Simulation summary

r2SCAN+rVV10 run on α-cristobalite SiO2(101) with 4.9 single silanols per nm², band of the bend of OH bonded to Si (mixed with the Si-O stretch of OH bonded to Si; motion of the slab's own bonds; the higher in wavenumber of 2 such; one mode per cell) at the reacting site after the step Mo(CO)6 → Mo(CO)5* + CO, 1.6 nm² cell (remark: not checked against measurements; the product may have lower forms) finished: infrared intensity per cell for polarization perpendicular to the surface = 26 km/mol